DFT results

Task: estimate the PBEsol ΔSCF on r2SCAN+rVV10 geometries result for a surface F atom (bonded to H and Zn; 0.7 Å above the adsorbate-free surface's top heavy atom; one of 2 alike) beside reacted acetic acid (split into C2H3O2 (on Zn) and H (on F)) on fluorinated wurtzite ZnO(0001), with 5.6 bridging F per nm² (coverage 0.92 per nm²) (remark: its lab check passed, but had no case like this; the slab has an unscreened polarization field; the slab's own field lowers the top's lines by roughly 0.2 eV against the substrate's; other products may be lower).
Answer: F 1s BE (vs. E_vac of the adsorbate-free surface, one-point calibration to experiment) 690.68 eV

Q: What does HSE06 ΔSCF on r2SCAN+rVV10 geometries give for a surface F atom (bonded to Al; 0.1 Å below the adsorbate-free surface's top heavy atom; one of 3 alike) beside reacted HBr (split into Br (on Al) and H (on F)) on AlN(0001), with three F for every four top Al atoms (coverage 1.00 per nm²) (remark: its lab check passed, but had no case like this; the slab has an unscreened polarization field; the slab's own field lowers the top's lines by roughly 0.55 eV against the substrate's; other products may be lower)?
A: The F 1s BE (vs. E_vac of the adsorbate-free surface, one-point calibration to experiment) is 690.41 eV.

Q: What does r2SCAN ΔSCF on r2SCAN+rVV10 geometries give for an F atom (in F4W; bonded to W, and to Al of the surface; one of 3 alike) of the adsorbed product of the step WF5* → WF4* + F* (earlier: WF6 dissociates at its bond to F) on bare Al(111) surface (coverage 0.91 per nm²) (remark: its lab check passed, but had no case like this; not fully relaxed in its magnetic state; may be in another magnetic state; the product may have lower forms)?
A: The F 1s binding energy (referenced to the Fermi level, calibrated to one measured line) is 685.43 eV.

Task: estimate the r2SCAN ΔSCF on r2SCAN+rVV10 geometries result for an F atom (in F5W; bonded to W; F-W 1.85 Å; one of 3 alike) of reacted WF6 (split into F5W (on Ge and Si) and F (on Si)) on bare Si0.5Ge0.5(100), with buckled dimers (p(2×2)) (coverage 0.82 per nm²) (remark: its lab check passed, but had no case like this; one random arrangement of the alloy; other products may be lower; less sure, as electrons probably drifted into a level that the hole pulls down).
Answer: F 1s BE (vs. E_vac of the adsorbate-free surface, one-point calibration to experiment) 690.02 eV

Q: What does HSE06 ΔSCF on r2SCAN+rVV10 geometries give for an F atom (bonded to Ti; one of 4 alike) of intact adsorbed TiF4 on silylated SiO2 (α-cristobalite, (101) face) with 2.4 –OSi(CH₃)₃ and 2.4 residual OH per nm² (coverage 0.61 per nm²) (remark: its lab check passed, but had no case like this; one of several forms of this termination)?
A: The F 1s BE (vs. E_vac of the adsorbate-free surface, one-point calibration to experiment) is 690.52 eV.

Q: What does HSE06 ΔSCF on r2SCAN+rVV10 geometries give for an F atom (bonded to Hf of the surface) of intact adsorbed ClF3 on fluorinated (-111) face of monoclinic-phase HfO2 carrying 18.3 fluorine atoms per square nanometer (coverage 0.76 per nm²) (remark: its lab check passed, but had no case like this; the surface is metastable, as it has a lower form; partly dissociated, with a bond stretched by over 18%; a bond of the surface opens)?
A: The F 1s BE (vs. E_vac of the adsorbate-free surface, one-point calibration to experiment) is 691.61 eV.

Q: What does HSE06 ΔSCF on r2SCAN+rVV10 geometries give for an F atom (in C5HF6O2; bonded to C; one of 6 alike) of reacted hexafluoroacetylacetone (enol) (split into C5HF6O2 (on Cu) and H (on O)) on bare (111) face of Cu2O (coverage 0.81 per nm²) (remark: its lab check passed, but had no case like this; another termination may be more stable; the surface is metastable, as it has a lower form; includes a rearrangement of the slab; other products may be lower; less sure, as electrons probably drifted into a level that the hole pulls down)?
A: The F 1s BE (vs. E_vac of the adsorbate-free surface, one-point calibration to experiment) is 693.25 eV.

Task: estimate the r2SCAN ΔSCF on r2SCAN+rVV10 geometries result for a surface F atom (bonded to B of the adsorbate; 2.7 Å above the adsorbate-free surface's top heavy atom) beside reacted BCl3 (split into BCl2F (with F from the slab, with no bond to the surface) and Cl (on Si)) on F-terminated Si(111) (one F per top-layer Si atom) (coverage 0.87 per nm²) (remark: its lab check passed, but had no case like this; an idealized termination; other products may be lower).
Answer: F 1s BE (vs. E_vac of the adsorbate-free surface, one-point calibration to experiment) 693.08 eV

Q: What does PBEsol ΔSCF on r2SCAN+rVV10 geometries give for an F atom (in F5Mo; bonded to Mo; one of 2 alike) of reacted MoF6 (split into F5MoO (with O from the slab, on In) and F (on In)) on In2O3(111) (bixbyite, clean surface) (coverage 0.56 per nm²) (remark: its lab check passed, but had no case like this; other products may be lower; less sure, as electrons probably drifted into a level that the hole pulls down)?
A: The F 1s BE (vs. E_vac of the adsorbate-free surface, one-point calibration to experiment) is 691.04 eV.

Task: estimate the HSE06 ΔSCF result for an added F atom (bonded to 1 Al at 1.84 Å; 2.1 Å into the amorphous Al2O3 from the interface) at an O vacancy with added F (charge +1; 2.1 Å into the amorphous Al2O3 from the interface) in a stack of amorphous Al2O3 on amorphous InGaZn4O7 (remark: atoms' shifts narrowly missed their lab check; one small model of the interface).
Answer: core-level F 1s binding energy (on a scale that puts the mean O 1s line of the amorphous Al2O3 at 531 eV, calibrated to one measured line of each element) 685.78 eV

Task: estimate the r2SCAN ΔSCF on r2SCAN+rVV10 geometries result for an F atom (bonded to 5 Mg of the surface) of the adsorbed product of the step WF6 → WF5* + F* on bare MgO(100) (coverage 0.71 per nm²) (remark: its lab check passed, but had no case like this; the product may have lower forms).
Answer: F 1s BE (vs. E_vac of the adsorbate-free surface, one-point calibration to experiment) 690.34 eV

Task: estimate the r2SCAN ΔSCF on r2SCAN+rVV10 geometries result for an F atom (in CF; bonded to C) of reacted CF2 (split into CF (on O and Zr) and F (on Zr)) on clean m-ZrO2(-111) (coverage 0.75 per nm²) (remark: its lab check passed, but had no case like this; other products may be lower).
Answer: F 1s BE (vs. E_vac of the adsorbate-free surface, one-point calibration to experiment) 691.98 eV